Computed values

At the DFT (PBEsol) level, a Mg2LaAu4Zn(10-10) slab (R-3m) (film thickness 5.2 Å) shows a surface energy of 1.01 J/m².
At the vdW-DF2 level, La3Co (Pnma) shows a density of states within about 0.4 eV of the Fermi level of 1.215 states/eV per atom.